With DFT-r2SCAN, we obtain for monoclinic Nb2W3Ni (C2) (at p = 8 GPa) an a-axis lattice constant of 5.233 Å, a b-axis length of 7.952 Å, a c-axis lattice parameter of 5.181 Å, a density of 14.21 g/cm3, an average nearest-neighbor distance of 2.641 Å and an average Nb-site bond length (12 nearest neighbors) of 2.854 Å.

Calculations on trigonal La3BiSe2 (P-3m1) (at p = 1.5 GPa) with DFT-r2SCAN yield an a-axis lattice constant of 4.425 Å, a c-axis lattice parameter of 10.76 Å, a density of 7.135 g/cm3, an average nearest-neighbor distance of 3.095 Å, a min. Bi–1NN distance of 3.233 Å and a maximum distance from Bi to its first-shell neighbors of 3.233 Å.